Computed values

Calculations on electrons in CoGeS (P21/c) with HSE06+SOC yield a S at carrier concentration 1e+18 cm⁻³ and T = 600 K of 139 μV K⁻¹, a S at carrier concentration 1e+19 cm⁻³ and T = 600 K of -234 μV K⁻¹, a S at carrier concentration 1e+20 cm⁻³ and T = 600 K of -344 μV K⁻¹ and a S at carrier concentration 1e+21 cm⁻³ and T = 600 K of -159 μV K⁻¹.

With r2SCAN+SOC, we obtain for hole-type charge carriers in BaGeB2S6 (P1, No. 1) a S at carrier concentration 1e+18 cm⁻³ and T = 600 K of 773 μV K⁻¹, a S at carrier concentration 1e+19 cm⁻³ and T = 600 K of 575 μV K⁻¹, a S at carrier concentration 1e+20 cm⁻³ and T = 600 K of 376 μV K⁻¹ and a S at carrier concentration 1e+21 cm⁻³ and T = 600 K of 176 μV K⁻¹.

With r2SCAN+SOC, we obtain for hole-type charge carriers in Sr3Al2P4 (C2/c, No. 15) a S at carrier concentration 1e+18 cm⁻³ and T = 600 K of 534 μV K⁻¹, a S at carrier concentration 1e+19 cm⁻³ and T = 600 K of 338 μV K⁻¹, a S at carrier concentration 1e+20 cm⁻³ and T = 600 K of 159 μV K⁻¹ and a S at carrier concentration 1e+21 cm⁻³ and T = 600 K of 43 μV K⁻¹.

Calculations on hole-type charge carriers in SrCa3Hf4O12 (Pm, No. 6) with r2SCAN+SOC yield a S at carrier concentration 1e+18 cm⁻³ and T = 600 K of 788 μV K⁻¹, a S at carrier concentration 1e+19 cm⁻³ and T = 600 K of 590 μV K⁻¹, a S at carrier concentration 1e+20 cm⁻³ and T = 600 K of 394 μV K⁻¹ and a S at carrier concentration 1e+21 cm⁻³ and T = 600 K of 210 μV K⁻¹.

Calculations on hole-type charge carriers in δ-Mg(BH4)2 with r2SCAN+SOC yield a S at carrier concentration 1e+18 cm⁻³ and T = 600 K of 827 μV K⁻¹, a S at carrier concentration 1e+19 cm⁻³ and T = 600 K of 629 μV K⁻¹, a S at carrier concentration 1e+20 cm⁻³ and T = 600 K of 431 μV K⁻¹ and a S at carrier concentration 1e+21 cm⁻³ and T = 600 K of 235 μV K⁻¹.

Calculations on electrons in ScB3O6 (C2) with HSE06+SOC yield a S at carrier concentration 1e+18 cm⁻³ and T = 600 K of -714 μV K⁻¹, a S at carrier concentration 1e+19 cm⁻³ and T = 600 K of -516 μV K⁻¹, a S at carrier concentration 1e+20 cm⁻³ and T = 600 K of -318 μV K⁻¹ and a S at carrier concentration 1e+21 cm⁻³ and T = 600 K of -127 μV K⁻¹.

Calculations on electrons as charge carriers in Tl4V2O7 (P-3m1, No. 164) with HSE06+SOC yield a S at carrier concentration 1e+18 cm⁻³ and T = 600 K of -619 μV K⁻¹, a S at carrier concentration 1e+19 cm⁻³ and T = 600 K of -421 μV K⁻¹, a S at carrier concentration 1e+20 cm⁻³ and T = 600 K of -226 μV K⁻¹ and a S at carrier concentration 1e+21 cm⁻³ and T = 600 K of -85 μV K⁻¹.

With r2SCAN+SOC, we obtain for hole-type charge carriers in Ba2BiInS5 (Cmc2_1, No. 36) a S at carrier concentration 1e+18 cm⁻³ and T = 600 K of 655 μV K⁻¹, a S at carrier concentration 1e+19 cm⁻³ and T = 600 K of 457 μV K⁻¹, a S at carrier concentration 1e+20 cm⁻³ and T = 600 K of 262 μV K⁻¹ and a S at carrier concentration 1e+21 cm⁻³ and T = 600 K of 83 μV K⁻¹.

Calculations on hole-type charge carriers in MgMo3S4 (P-1, No. 2) with r2SCAN+SOC (remark: The undoped crystal's own electrons and holes change the coefficient by 10 μV/K or more up to 10¹⁸ per cm³ at 900 K, and the second set's often at heavier doping and lower temperature too. Those values hang on the gap, and on giving electrons and holes the same relaxation time. r2SCAN usually makes a gap too narrow. HSE06 gives these bands a gap of 1.89 eV) yield a S at carrier concentration 1e+18 cm⁻³ and T = 600 K of 738 μV K⁻¹, a S at carrier concentration 1e+19 cm⁻³ and T = 600 K of 540 μV K⁻¹, a S at carrier concentration 1e+20 cm⁻³ and T = 600 K of 343 μV K⁻¹ and a S at carrier concentration 1e+21 cm⁻³ and T = 600 K of 152 μV K⁻¹.

Calculations on electrons in K2TiS3 (C2/c) with HSE06+SOC yield a S at carrier concentration 1e+18 cm⁻³ and T = 600 K of -687 μV K⁻¹, a S at carrier concentration 1e+19 cm⁻³ and T = 600 K of -489 μV K⁻¹, a S at carrier concentration 1e+20 cm⁻³ and T = 600 K of -291 μV K⁻¹ and a S at carrier concentration 1e+21 cm⁻³ and T = 600 K of -90 μV K⁻¹.

With r2SCAN+SOC, we obtain for electrons in Sr3In2O6 (I4/mmm) a S at carrier concentration 1e+18 cm⁻³ and T = 600 K of -460 μV K⁻¹, a S at carrier concentration 1e+19 cm⁻³ and T = 600 K of -266 μV K⁻¹ and a S at carrier concentration 1e+20 cm⁻³ and T = 600 K of -107 μV K⁻¹.

Calculations on electrons as charge carriers in δ-GaSe with r2SCAN+SOC yield a S at carrier concentration 1e+18 cm⁻³ and T = 600 K of -616 μV K⁻¹, a S at carrier concentration 1e+19 cm⁻³ and T = 600 K of -420 μV K⁻¹, a S at carrier concentration 1e+20 cm⁻³ and T = 600 K of -237 μV K⁻¹ and a S at carrier concentration 1e+21 cm⁻³ and T = 600 K of -93 μV K⁻¹.

Calculations on hole-type charge carriers in BiInSe3 (Cmc2_1, No. 36) with HSE06+SOC yield a S at carrier concentration 1e+18 cm⁻³ and T = 600 K of 631 μV K⁻¹, a S at carrier concentration 1e+19 cm⁻³ and T = 600 K of 435 μV K⁻¹, a S at carrier concentration 1e+20 cm⁻³ and T = 600 K of 253 μV K⁻¹ and a S at carrier concentration 1e+21 cm⁻³ and T = 600 K of 97 μV K⁻¹.

With r2SCAN+SOC, we obtain for hole-type charge carriers in Tl2PbZrSe4 (C2/c, No. 15) (remark: The undoped crystal's own electrons and holes change the coefficient by 10 μV/K or more up to 10¹⁸ per cm³ at 900 K, and the second set's often at heavier doping and lower temperature too. Those values hang on the gap, and on giving electrons and holes the same relaxation time. r2SCAN usually makes a gap too narrow. HSE06 gives these bands a gap of 0.82 eV) a S at carrier concentration 1e+18 cm⁻³ and T = 600 K of 439 μV K⁻¹, a S at carrier concentration 1e+19 cm⁻³ and T = 600 K of 248 μV K⁻¹ and a S at carrier concentration 1e+20 cm⁻³ and T = 600 K of 95 μV K⁻¹.

Calculations on electrons in Ti2TeSe6 (C2/m) with HSE06+SOC yield a S at carrier concentration 1e+18 cm⁻³ and T = 600 K of -47 μV K⁻¹, a S at carrier concentration 1e+19 cm⁻³ and T = 600 K of -405 μV K⁻¹, a S at carrier concentration 1e+20 cm⁻³ and T = 600 K of -291 μV K⁻¹ and a S at carrier concentration 1e+21 cm⁻³ and T = 600 K of -140 μV K⁻¹.

Calculations on electrons as charge carriers in La6MgGe2S14 (P3, No. 143) with r2SCAN+SOC yield a S at carrier concentration 1e+18 cm⁻³ and T = 600 K of -660 μV K⁻¹, a S at carrier concentration 1e+19 cm⁻³ and T = 600 K of -462 μV K⁻¹, a S at carrier concentration 1e+20 cm⁻³ and T = 600 K of -268 μV K⁻¹ and a S at carrier concentration 1e+21 cm⁻³ and T = 600 K of -99 μV K⁻¹.

With HSE06+SOC, we obtain for electrons as charge carriers in Ba2MgP2 (Ibam, No. 72) a S at carrier concentration 1e+18 cm⁻³ and T = 600 K of -479 μV K⁻¹, a S at carrier concentration 1e+19 cm⁻³ and T = 600 K of -284 μV K⁻¹, a S at carrier concentration 1e+20 cm⁻³ and T = 600 K of -121 μV K⁻¹ and a S at carrier concentration 1e+21 cm⁻³ and T = 600 K of -72 μV K⁻¹.

Calculations on electrons in NaBeAs (P63/mmc) with r2SCAN+SOC yield a S at carrier concentration 1e+18 cm⁻³ and T = 600 K of -701 μV K⁻¹, a S at carrier concentration 1e+19 cm⁻³ and T = 600 K of -503 μV K⁻¹, a S at carrier concentration 1e+20 cm⁻³ and T = 600 K of -308 μV K⁻¹ and a S at carrier concentration 1e+21 cm⁻³ and T = 600 K of -136 μV K⁻¹.

With HSE06+SOC, we obtain for hole-type charge carriers in Rb2Mg(H2P2O7)2·2H2O (P-1, No. 2) (remark: The holes are so heavy that they may hop rather than move in bands, which the calculation assumes) a S at carrier concentration 1e+18 cm⁻³ and T = 600 K of 817 μV K⁻¹, a S at carrier concentration 1e+19 cm⁻³ and T = 600 K of 618 μV K⁻¹, a S at carrier concentration 1e+20 cm⁻³ and T = 600 K of 420 μV K⁻¹ and a S at carrier concentration 1e+21 cm⁻³ and T = 600 K of 218 μV K⁻¹.

Calculations on hole-type charge carriers in LiUO2(AsO4)·4H2O (P4/n, No. 85) with HSE06+SOC (remark: The holes are so heavy that they may hop rather than move in bands, which the calculation assumes) yield a S at carrier concentration 1e+18 cm⁻³ and T = 600 K of 773 μV K⁻¹, a S at carrier concentration 1e+19 cm⁻³ and T = 600 K of 575 μV K⁻¹, a S at carrier concentration 1e+20 cm⁻³ and T = 600 K of 376 μV K⁻¹ and a S at carrier concentration 1e+21 cm⁻³ and T = 600 K of 172 μV K⁻¹.

With r2SCAN+SOC, we obtain for hole-type charge carriers in Pb2AuI7 (P-1, No. 2) (remark: The undoped crystal's own electrons and holes change the coefficient by 10 μV/K or more up to 10¹⁸ per cm³ at 600 K and up to 10¹⁹ at 900 K, and the second set's often at heavier doping and lower temperature too. Those values, of which some even have their sign reversed, hang on the gap, and on giving electrons and holes the same relaxation time. r2SCAN usually makes a gap too narrow. HSE06 gives these bands a gap of 1.29 eV) a S at carrier concentration 1e+18 cm⁻³ and T = 600 K of 687 μV K⁻¹, a S at carrier concentration 1e+19 cm⁻³ and T = 600 K of 529 μV K⁻¹, a S at carrier concentration 1e+20 cm⁻³ and T = 600 K of 334 μV K⁻¹ and a S at carrier concentration 1e+21 cm⁻³ and T = 600 K of 151 μV K⁻¹.

Calculations on hole-type charge carriers in TiPdSi (Pnma, No. 62) with r2SCAN+SOC (remark: The undoped crystal's own electrons and holes change the coefficient by 10 μV/K or more up to 10²¹ per cm³ at 300 K, up to 10²¹ at 600 K and up to 10²¹ at 900 K, and the second set's often at heavier doping and lower temperature too. Those values hang on the overlap, and on giving electrons and holes the same relaxation time. HSE06 gives these bands no gap) yield a S at carrier concentration 1e+18 cm⁻³ and T = 600 K of 23 μV K⁻¹, a S at carrier concentration 1e+19 cm⁻³ and T = 600 K of 24 μV K⁻¹, a S at carrier concentration 1e+20 cm⁻³ and T = 600 K of 32 μV K⁻¹ and a S at carrier concentration 1e+21 cm⁻³ and T = 600 K of 65 μV K⁻¹.

Calculations on hole-type charge carriers in IrAsS (Pca2_1, No. 29) with r2SCAN+SOC yield a S at carrier concentration 1e+18 cm⁻³ and T = 600 K of 757 μV K⁻¹, a S at carrier concentration 1e+19 cm⁻³ and T = 600 K of 559 μV K⁻¹, a S at carrier concentration 1e+20 cm⁻³ and T = 600 K of 362 μV K⁻¹ and a S at carrier concentration 1e+21 cm⁻³ and T = 600 K of 179 μV K⁻¹.

With r2SCAN+SOC, we obtain for electrons as charge carriers in BaAsS3 (P2_1/c, No. 14) a S at carrier concentration 1e+18 cm⁻³ and T = 600 K of -749 μV K⁻¹, a S at carrier concentration 1e+19 cm⁻³ and T = 600 K of -550 μV K⁻¹, a S at carrier concentration 1e+20 cm⁻³ and T = 600 K of -352 μV K⁻¹ and a S at carrier concentration 1e+21 cm⁻³ and T = 600 K of -152 μV K⁻¹.

With r2SCAN+SOC, we obtain for electrons as charge carriers in AuSiP (R3m, No. 160) (remark: The undoped crystal's own electrons and holes change the coefficient by 10 μV/K or more up to 10¹⁸ per cm³ at 900 K, and the second set's often at heavier doping and lower temperature too. Those values hang on the gap, and on giving electrons and holes the same relaxation time. r2SCAN usually makes a gap too narrow. HSE06 gives these bands a gap of 1.34 eV) a S at carrier concentration 1e+18 cm⁻³ and T = 600 K of -491 μV K⁻¹, a S at carrier concentration 1e+19 cm⁻³ and T = 600 K of -298 μV K⁻¹ and a S at carrier concentration 1e+20 cm⁻³ and T = 600 K of -137 μV K⁻¹.

Calculations on electrons as charge carriers in alpha-rhombohedral B with HSE06+SOC yield a S at carrier concentration 1e+18 cm⁻³ and T = 600 K of -733 μV K⁻¹, a S at carrier concentration 1e+19 cm⁻³ and T = 600 K of -535 μV K⁻¹, a S at carrier concentration 1e+20 cm⁻³ and T = 600 K of -338 μV K⁻¹ and a S at carrier concentration 1e+21 cm⁻³ and T = 600 K of -152 μV K⁻¹.

With r2SCAN+SOC, we obtain for hole-type charge carriers in Sr3SbN (P6_3/mmc, No. 194) a S at carrier concentration 1e+18 cm⁻³ and T = 600 K of 447 μV K⁻¹, a S at carrier concentration 1e+19 cm⁻³ and T = 600 K of 257 μV K⁻¹, a S at carrier concentration 1e+20 cm⁻³ and T = 600 K of 111 μV K⁻¹ and a S at carrier concentration 1e+21 cm⁻³ and T = 600 K of 58 μV K⁻¹.

Calculations on hole-type charge carriers in fluorite-type PbF2 with HSE06+SOC yield a S at carrier concentration 1e+18 cm⁻³ and T = 600 K of 902 μV K⁻¹, a S at carrier concentration 1e+19 cm⁻³ and T = 600 K of 704 μV K⁻¹, a S at carrier concentration 1e+20 cm⁻³ and T = 600 K of 506 μV K⁻¹ and a S at carrier concentration 1e+21 cm⁻³ and T = 600 K of 307 μV K⁻¹.

With r2SCAN+SOC, we obtain for hole-type charge carriers in BaAl2P2 (P2_1/c, No. 14) (remark: The undoped crystal's own electrons and holes change the coefficient by 10 μV/K or more up to 10¹⁸ per cm³ at 900 K, and the second set's often at heavier doping and lower temperature too. Those values hang on the gap, and on giving electrons and holes the same relaxation time. r2SCAN usually makes a gap too narrow. HSE06 gives these bands a gap of 1.56 eV) a S at carrier concentration 1e+18 cm⁻³ and T = 600 K of 656 μV K⁻¹, a S at carrier concentration 1e+19 cm⁻³ and T = 600 K of 458 μV K⁻¹, a S at carrier concentration 1e+20 cm⁻³ and T = 600 K of 260 μV K⁻¹ and a S at carrier concentration 1e+21 cm⁻³ and T = 600 K of 80 μV K⁻¹.

Calculations on electrons as charge carriers in Al3O3(PO4) (R3m, No. 160) with HSE06+SOC yield a S at carrier concentration 1e+18 cm⁻³ and T = 600 K of -475 μV K⁻¹, a S at carrier concentration 1e+19 cm⁻³ and T = 600 K of -280 μV K⁻¹ and a S at carrier concentration 1e+20 cm⁻³ and T = 600 K of -111 μV K⁻¹.

Calculations on electrons as charge carriers in Tl2SnCl6 (Fm-3m, No. 225) with r2SCAN+SOC yield a S at carrier concentration 1e+18 cm⁻³ and T = 600 K of -481 μV K⁻¹, a S at carrier concentration 1e+19 cm⁻³ and T = 600 K of -286 μV K⁻¹ and a S at carrier concentration 1e+20 cm⁻³ and T = 600 K of -116 μV K⁻¹.

With r2SCAN+SOC, we obtain for electrons as charge carriers in Ba2OTe (P4/nmm, No. 129) a S at carrier concentration 1e+18 cm⁻³ and T = 600 K of -479 μV K⁻¹, a S at carrier concentration 1e+19 cm⁻³ and T = 600 K of -284 μV K⁻¹ and a S at carrier concentration 1e+20 cm⁻³ and T = 600 K of -114 μV K⁻¹.